Simulation summary

| Compound | Symmetry | System | Theory | Remark | Result |
|---|---|---|---|---|---|
| AlCo3Lu2 | #166 | - | r²SCAN | - | atomic volume 15.7 Å³ per atom |
| V2CrTe4 | #8 | - | r2SCAN+rVV10 | - | D_calc 6.47 g/cm^3; energy relative to the most stable decomposition products 3 meV/atom; cohesive energy of the solid 3.93 eV atom⁻¹; electronic density of states at the Fermi level N(EF) 0.33 per eV per atom |
| YMg2O3 | Immm | - | r²SCAN | - | bulk elastic modulus 142 GPa |
| perovskite LuLaO3 | - | - | r²SCAN | - | κ_lat along the a axis at 300 K from the phonon Boltzmann equation in r2SCAN 2.81 W m⁻¹ K⁻¹; κph(300 K) parallel to b from the Peierls–Boltzmann equation at the r²SCAN level 2.87 W m⁻¹ K⁻¹; κL along c at 300 K (r2SCAN-BTE) 2.76 W m⁻¹ K⁻¹; thermal-conductivity-weighted median phonon mean free path at 300 K from r2SCAN BTE calculations 38.5 nm; mean κ_lat at 300 K with no phonon–isotope scattering (r2SCAN phonon BTE) 2.82 W m⁻¹ K⁻¹; 4-phonon to total scattering rate ratio for heat-carrying modes (phonon BTE, r2SCAN, 300 K) 19.1 % |
| (130)-oriented Sr2F5 surface | #72 | - | r²SCAN | - | WF 6.86 eV |
| MgRaF4 | #63 | element: F, site: F2 | the Bethe-Salpeter equation for an X-ray absorption spectrum (on r2SCAN's bands) | at one of F's 3 sites | X-ray absorption cross section at the first maximum of the fluorine K edge from the Bethe–Salpeter equation 2.31 Mb |
| palmierite-type Nb2Ba3O8 | #166 | - | HSE06, on the structure from r2SCAN, of the electrons alone, at long wavelengths | - | birefringence at the HSE06 level 0.031; HSE06 refractive index 1.852 |
| HgCu2PbTe2S2 | #5 | - | r2SCAN+rVV10 | - | magnetic moment per atom 0.00 μB per atom |